Computed values

clean CoSi2(111) with the surface stacking sequence Si/Co/Si, surface Co atom (bonded to 6 Si, and to Cl and W of the adsorbate; 0.5 Å below the adsorbate-free surface's top heavy atom) beside reacted WOCl4 (split into Cl2OW (on Co and Si), Cl (on Si) and Cl (on Co and Si)), at a coverage of 0.91/nm²; r2SCAN on r2SCAN+rVV10 geometries (remark: other products may be lower); Bader charge on Co in the ground state: -0.59 e; Bader charge of Co with the core hole (hole charge included): -0.39 e